Computed values

With LDA, we obtain for an aluminum-on-silicon substitution (next to 1 Ge and 3 Si) in ordered Ge₀.₂₅Si₀.₇₅ (P2/m) (1 out of 24) a calculated maximum gap around the Fermi energy of 0.284 eV and a calculated energy of the lowest unoccupied state relative to the highest occupied state of 0.000 eV.
With PBEsol, we obtain for P substituting for S (next to 1 Cd and 3 Hg) in CdHgS2 (P3m1) (1 in 18) (remark: doubtful) a net μ_spin per cell of 0.449 μB and a highest spin magnetic moment among all atomic sites of 0.060 μB.
Calculations on a neutral carbon-site vacancy in CHfNNb (P3m1) (pure-element reservoirs, 36-atom supercell) with SevenNet-0 (machine-learned potential) yield an E_f of 1.10 eV.
Calculations on the (110) face of CHf₂N₂Zr (I4mm) (6.8-Å-thick slab) with r2SCAN yield an E_surf of 1.70 J/m2.
With r2SCAN, we obtain for CoFe₆Ni₂Pd₂Pt (Cm) a density of electronic states g(E) within roughly 0.4 eV on either side of the Fermi level of 0.657 states/eV per atom, a spin polarization around the Fermi energy of -61.94 % and a highest spin magnetic moment among all atomic sites of 3.098 μB.
With HSE06, we obtain for a freestanding sheet of tetradymite-type Sb₂SeTe₂ (2 monolayers) an E_vac − E_VBM of 4.92 eV.
With PET-MAD-S 1.6 (machine-learned potential), we obtain for AlInGa2Sb2As2 (Pm) a cell volume per atom of 27.2 Å^3/atom.
Calculations on the (11-20) face of AlAsGaN (P3m1) (7.1-Å-thick slab) with PBEsol yield an E_vac − E_VBM of 5.00 eV.
Calculations on Ca substituting for Sr in SrPtSi (P213) (12.5% Ca) with PBE yield a length of lattice vector a of 6.537 Å, an avg. dopant–NN distance (20 neighbors) of 3.652 Å and a ΔV/V (per-atom volumes) of -0.862 %.
Calculations on a freestanding sheet of AsBrTa (R3m) (4 monolayers) with r2SCAN yield a density of electronic states g(E) within roughly 0.2 eV on either side of the Fermi level of 0.954 states/eV per atom.
Calculations on the (100) face of Sr₂TiSnO₆ (strontium titanium tin oxide) (I4/m) (11.2-Å-thick slab) with r2SCAN yield an E_vac − E_VBM of 6.53 eV.
Calculations on the (111) surface of Na2O (Fm-3m) (9.6 Å film) with LDA yield an electron affinity (EA) of 1.75 eV.